HISS run on an O vacancy near the interface of amorphous HfO2 on monolayer MoS2, 4.2 Å into the amorphous HfO2 from interface 1, at a site bonded to 3 Hf (remark: one site in one model; one charge is only metastable; a lower structure may be missing; the same calculation in HSE06 missed its lab check) finished: Et − EV (+2/+1, ML MoS₂) = 2.93 eV, Et − EV (+2/0, ML MoS₂) = 2.92 eV
HSE06+D3(BJ) run on S vacancy near the interface of a-SiO₂ on ML MoS₂, interface 1, 1.5 Å deep in the monolayer MoS₂ (remark: one site in one model; one charge is only metastable; this method missed its lab check) finished: Et − EV (+1/0, ML MoS₂) = -0.06 eV
r²SCAN+rVV10 run on •O=Al2 center near the interface of a-Al₂O₃ with single-layer MoS₂, a-Al₂O₃ side of interface 1, d = 1.2 Å (remark: one site in one model; a metastable level in HSE06; the same calculation in HSE06 missed its lab check) finished: Et − EV (0/-1, ML MoS₂) = 0.14 eV
HSE06+D3(BJ) run on S vacancy near the h-BN/monolayer MoS₂ interface, depth 1.5 Å in the MoS₂ monolayer from interface 2, 3 Mo neighbours (remark: one site in one model; one charge is only metastable; not converged with the cell's size; a broken-symmetry spin state; this method missed its lab check) finished: Et − EV (-1/-2, ML MoS₂) = 2.20 eV, transition level below conduction band of monolayer MoS2 (-1/-2) = -0.08 eV, transition level above valence band of h-BN (-1/-2) = 2.60 eV, transition level below conduction band of h-BN (-1/-2) = 2.92 eV